## reactant-side complex (gas-phase silylation, MoBr4 + SiH4 → Mo(SiH3)Br3 + HBr), triplet state
ωB97X-D3(BJ) results
r(H–Br) for the bond made in the reaction: 2.70 Å
Mayer bond order of the H–Br bond formed in the reaction: 0.00

## alpha-quartz SiO2 in P3221, C on O's site next to Mg on Si's site, charge -1, spin 1/2, about C1 symmetry, nucleus: Mg with 3 O at 1.85 to 2.41 Å and 1 C at 2.06 Å, part of the defect, 2.06 Å from the atom with the most spin
HSE06 hybrid DFT results
²⁵Mg nuclear quadrupole coupling constant: 25.0 MHz
EFG asymmetry (Vxx − Vyy)/Vzz: 0.27
spin density integrated over the atom's Voronoi cell: 0.004 electrons
s-projected spin magnetization within the atom's PAW sphere: -0.004 electrons
Np↑ − Np↓ in the atom's PAW sphere: -0.001 electrons
integrated d spin density inside the atomic PAW sphere: 0.001 electrons

## Bi adatom on freestanding monolayer 1T-ZrS2
r²SCAN+rVV10 results
remark: not checked against measurements
binding energy of the free neutral atom to the sheet (positive if bound): 0.67 eV

## amorphous Ga2O3, O atom (bonded to 3 Ga; 2.16 Å from the defect) at an O vacancy holding one H (charge +1; as H on metal; the missing O was bonded to 3 Ga; nearest metals Ga at 1.8 Å, Ga at 2.0 Å, Ga at 2.3 Å, Ga at 3.1 Å and Ga at 3.2 Å)
HSE06 on r²SCAN geometries results
remark: such values missed their lab check; a learned potential made the glass
¹⁷O C_Q: 5.27 MHz

## InGaZnO4 (amorphous, quench rate = 3 K/ps), O atom (bonded to 3 Ga; 2.80 Å from the defect) at an O vacancy holding one H (charge +1; as H on metal; the missing O was bonded to 2 Ga and 2 Zn; nearest metals Zn at 1.6 Å, Zn at 2.2 Å, Ga at 2.3 Å, Ga at 2.6 Å and Ga at 3.5 Å)
r2SCAN meta-GGA results
remark: such values missed their lab check; a learned potential made the glass
¹⁷O C_Q: 6.08 MHz
electric-field-gradient (EFG) asymmetry η: 0.46

## Ni2Si (dinickel silicide) in Pnma, 0.2 at% Si above stoichiometry
r²SCAN + transition-state theory with r²SCAN vibrations results
remark: this method missed its lab check on diffusion in compounds; a lower path may exist
diffusion activation energy Q of Si in the c direction at 300 °C (net atomic transport, not tracer): 1.11 eV
lg D of Si parallel to c at 100 °C, mass-transport diffusivity rather than tracer diffusivity, D in cm² s⁻¹: -23.6
lg D of Si parallel to c at 300 °C, mass-transport diffusivity rather than tracer diffusivity, D in cm² s⁻¹: -17.8
lg D of Si parallel to c at 400 °C, mass-transport diffusivity rather than tracer diffusivity, D in cm² s⁻¹: -16.4
pre-exponential factor of the net-transport (non-tracer) diffusion coefficient of Si along the c axis: 1e-08 cm²/s
activation volume for net-transport (non-tracer) diffusion of Si along the c axis: -0.79 atomic volumes

## monoclinic HfO2 in P21/c, Ti on Hf's site, in its lowest form at each charge
HSE06 hybrid DFT results
remark: not checked against measurements
E(+1/0) - E_VBM: 0.32 eV
pressure coefficient of the (+1/0) charge transition level with respect to the valence band edge: 0 meV/GPa
pressure coefficient of EC − ε(+1/0): 0 meV/GPa

## AlMe3 adsorbed on bare wurtzite ZnO(10-10), non-dissociative adsorption, θ = 0.75 nm⁻²
RPBE-D3//r²SCAN+rVV10 results
remark: not checked against measurements; counts from the monomer, though the vapour can be largely dimers; at best metastable, as a reacted form is lower in r2SCAN+rVV10
E_ads (negative for stable adsorption): -2.31 eV